DFT results

Task: estimate the r2SCAN result for an O vacancy with added H and OH near the interface of SiO2 on the polar faces of 4H-SiC (0.9 Å inside the amorphous SiO2 layer from interface 1, which it forms with the Si face ((0001)) of 4H-SiC) (remark: one site in one model; this method missed its lab check).
Answer: Si-H bond length, charge state +1 1.478 Å, harmonic Si-H stretch frequency at charge +1 2257 1/cm, anharmonic Si–H stretch-mode frequency at charge state +1 2196 1/cm, harmonic Si–D stretching frequency, charge state +1 1624 1/cm and anharmonic Si-D LVM wavenumber, q = +1 1592 1/cm

Q: What does r2SCAN give for a Si dangling bond (backed by two Si and one Ge, a centre of the Pb family) with added H near the interface of SiO2 on Si0.75Ge0.25(001) coherently strained to Si (0.9 angstroms inside the Si0.75Ge0.25 from interface 1) (remark: one site in one model; this method missed its lab check)?
A: The Si-H bond length, charge state 0 is 1.490 Å, the harmonic Si-H stretch frequency at charge 0 is 2183 1/cm, the anharmonic Si–H stretch-mode frequency at charge state 0 is 2115 1/cm, the harmonic Si–D stretching frequency, charge state 0 is 1570 1/cm and the anharmonic Si-D LVM wavenumber, q = 0 is 1535 1/cm.

Task: estimate the r2SCAN result for a Si dangling bond (backed by two Si and one Ge, a centre of the Pb family) with added H near the interface of SiO2 on Si0.5Ge0.5(001) coherently strained to Si (0.9 angstroms inside the Si0.5Ge0.5 from interface 1) (remark: one site in one model; this method missed its lab check).
Answer: Si-H bond length, charge state 0 1.490 Å, harmonic Si-H stretch frequency at charge 0 2179 1/cm, anharmonic Si–H stretch-mode frequency at charge state 0 2112 1/cm, harmonic Si–D stretching frequency, charge state 0 1568 1/cm and anharmonic Si-D LVM wavenumber, q = 0 1533 1/cm

Q: What does r2SCAN give for a Si vacancy holding 2 added H near the SiO2-on-Si(001) interface (model 2) (2.7 Å on the silicon side of interface no. 1) (remark: one site in one model; this method missed its lab check)?
A: The Si-H bond length, charge state 0 is 1.497 Å, the harmonic Si-H stretch frequency at charge 0 is 2137 1/cm, the anharmonic Si–H stretch-mode frequency at charge state 0 is 2065 1/cm, the harmonic Si–D stretching frequency, charge state 0 is 1537 1/cm and the anharmonic Si-D LVM wavenumber, q = 0 is 1500 1/cm.

Task: estimate the r2SCAN result for an O vacancy with added 2 H near the interface of HfO2/SiO2 on Si(001) (0.1 Å into the amorphous SiO2 from interface 1, the upper (001) face of Si against SiO2) (remark: one site in one model; this method missed its lab check).
Answer: Si-H bond length, charge state 0 1.494 Å, harmonic Si-H stretch frequency at charge 0 2122 1/cm, anharmonic Si–H stretch-mode frequency at charge state 0 2040 1/cm, harmonic Si–D stretching frequency, charge state 0 1527 1/cm and anharmonic Si-D LVM wavenumber, q = 0 1484 1/cm